First-principles data

[HSE06 on r2SCAN geometries] amorphous In-Ga mixed oxide with a molar In-to-Ga ratio of 2:1, O atom (bonded to 2 In and 2 Ga; to 1 In and 2 Ga without the defect; 2.85 Å from the defect) at an O vacancy (charge +2; the missing O was bonded to 4 In; nearest metals In at 2.1 Å, In at 2.2 Å, In at 2.4 Å, In at 2.7 Å and In at 3.2 Å) (remark: such values missed their lab check; a learned potential made the glass; the sign means little, as η is near 1): C_Q (e²qQ/h) of ¹⁷O = -2.89 MHz
[DD-r2SCAN] InP, P-on-In antisite paired with N on the P site, in its lowest form at each charge: relaxation volume of the defect with charge 0 = -27.2 Å^3, formation energy sensitivity to equibiaxial tensile strain in the (001) plane for the defect with charge 0, ∂E_form/∂ε = 110 meV/%, strain derivative of the defect formation energy for uniaxial stress along [110] (tensile strain positive), charge state 0, minimum over defect orientations = -11 meV/%, strain derivative of the defect formation energy for uniaxial stress along [110] (tensile strain positive), charge state 0, maximum over defect orientations = 119 meV/%